DFT results

crystal  space group  functional  result
lithium cadmium borate  P-1  HSE06  calculated least direct gap 4.23 eV
Bi6La5Sr(10-1) surface  C2/m  r²SCAN+rVV10  work function 4.33 eV